DFT results

We ran r²SCAN+rVV10 on the band of the symmetric N-H stretch of weakly hydrogen-bonded NH2 bonded to Si (3 modes per cell) at the reacting site after the step N-H* + SiMe3(NMe2) → N-SiMe2(NMe2)* + CH4 on NH2/NH-terminated β-Si3N4(0001) (6.0 NH2 nm⁻², 6.0 NH nm⁻²) (1.5 nm² supercell) (remark: not checked against measurements; the product may have lower forms) and found that its IR band intensity per simulation cell (electric field along the surface normal) is 32 km/mol.

We ran rev-vdW-DF2 on the band of the Si-O stretch of O bonded to Mo and Si (mixed with the Mo-O stretch of O bonded to Mo and Si; one mode per cell) at the reacting site after the step MoO2Cl2 → MoO2Cl* + Cl* on clean (100) face of silicon with p(2×2)-ordered buckled dimers (1.2 nm² supercell) (remark: not checked against measurements; the product may have lower forms) and found that its IR band intensity per simulation cell (electric field along the surface normal) is 17 km/mol.

We ran GGA-PBEsol on the band of the symmetric Mo-O stretch of O bonded to Mo (one mode per cell) at the reacting site after the step Si-H* + MoO2Cl2 → Si-MoO2Cl* + HCl on hydrogen-terminated Si-face 4H-SiC(0001) surface (one H on each surface Si) (1.0 nm² supercell) (remark: not checked against measurements; the product may have lower forms; rough, from few k-points) and found that its in-plane IR intensity per cell (x + y) is 100 km/mol.

We ran rev-vdW-DF2 on the band of the antisymmetric deformation of CH3 bonded to N (12 modes per cell) at the reacting site after the step Ge-H* + Hf(NMe2)4 → Ge-Hf(NMe2)3* + HNMe2 on Ge(100)-(2×1) with the dangling bond of each dimer atom saturated by H (1.3 nm² supercell) (remark: not checked against measurements; the product may have lower forms) and found that its IR band intensity per simulation cell (electric field along the surface normal) is 16 km/mol.

We ran rev-vdW-DF2 on the band of the Si-O stretch of OH bonded to Si (mixed with the motion of the slab's own bonds; one mode per cell) at the reacting site after the step O-H* + SiMe3Cl → O-SiMe2Cl* + CH4 on amorphous SiO2 slab bearing 4.1 OH per square nanometer of surface (1.5 nm² supercell) (remark: not checked against measurements; one small patch, and a learned potential made the glass; the product may have lower forms; less sure, as it couples to atoms that were held) and found that its IR band intensity per simulation cell (electric field along the surface normal) is 41 km/mol.

When the band of the O-H stretch of hydrogen-bonded OH bonded to two Hf (one mode per cell) at the reacting site before the step OH* + aniline → NHPh* + H2O on OH-covered monoclinic HfO2(-111) (2.3 terminal OH nm⁻², 2.3 bridging OH nm⁻²) (1.3 nm² supercell) is calculated with r²SCAN+rVV10 (remark: not checked against measurements), the IR band intensity per simulation cell (electric field along the surface normal) is 38 km/mol.

We ran GGA-PBEsol on the band of the bend of CH bonded to three C (mixed with the umbrella of CH3 bonded to Si; 7 modes per cell) at the reacting site after the step C-H* + SiMe3(NMe2) → C-SiMe3* + HNMe2 on hydrogen-terminated diamond (111) surface with one H on each surface C (0.9 nm² supercell) (remark: not checked against measurements; the product may have lower forms; rough, from few k-points) and found that its in-plane IR intensity per cell (x + y) is 26 km/mol.

When the band of the O-Si stretch of SiH2 bonded to Cl and O (one mode per cell) at the reacting site after the step O-H* + SiH2Cl2 → O-SiH2Cl* + HCl on hydroxylated α-Al2O3(0001) with a bridging OH density of 15.3 nm⁻² (1.4 nm² supercell) is calculated with GGA-PBEsol (remark: not checked against measurements; the product may have lower forms; rough, from few k-points), the in-plane IR intensity per cell (x + y) is 11 km/mol.

We ran rev-vdW-DF2 on the band of the twist of NH2 bonded to Al and N (mixed with the rock of NH2 bonded to Al and N; one mode per cell) at the reacting site after the step N2H4(g) → N2H3* + H* (at two bonded surface atoms (bare Al and bare N)) on clean AlN(10-10) (1.2 nm² cell) (remark: not checked against measurements; the product may have lower forms) and found that its IR band intensity per simulation cell (electric field along the surface normal) is 0.0 km/mol.

When the band of the O-H stretch of OH bonded to three Zn (one mode per cell) at the reacting site after the step O-H* + MoO2Cl2 → O-MoO2Cl* + HCl on hydroxylated wurtzite ZnO(0001), with 5.6 bridging OH per nm² (1.1 nm² cell) is calculated with r²SCAN+rVV10 (remark: not checked against measurements; the slab has an unscreened polarization field; the product may have lower forms), the IR band intensity per simulation cell (electric field along the surface normal) is 11 km/mol.

When the band of the rock of CH3 bonded to N (mixed with the antisymmetric N-C stretch of CH3 bonded to N; the 3rd highest in wavenumber of 4 such; 2 modes per cell) at the reacting site after the step Hf(NMe2)4 → Hf(NMe2)3* + NMe2* on bare (0001)-oriented Ru (1.0 nm² supercell) is calculated with GGA-PBEsol (remark: not checked against measurements; the product may have lower forms), the IR band intensity per simulation cell (electric field along the surface normal) is 0.0 km/mol.

When the band of the S-C stretch of CH2 bonded to C and S (mixed with the skeletal bend at CH2 bonded to C and S; one mode per cell) at the reacting site after the step EtSH → SEt* + H* (EtSH dissociates at a bond to H) on bare (111)-oriented Cu (0.9 nm² supercell) is calculated with rev-vdW-DF2 (remark: not checked against measurements; the product may have lower forms), the IR band intensity per simulation cell (electric field along the surface normal) is 0.3 km/mol.

We ran rev-vdW-DF2 on the band of the N-H stretch of hydrogen-bonded NH3 bonded to Ga (the 2nd highest in wavenumber of 3 such; 3 modes per cell) on GaN(0001) with NH3 on one quarter of the topmost Ga atoms and NH2 on all the others (1.0 nm² supercell) (remark: not checked against measurements; the slab has an unscreened polarization field) and found that its IR band intensity per simulation cell (electric field along the surface normal) is 0.4 km/mol.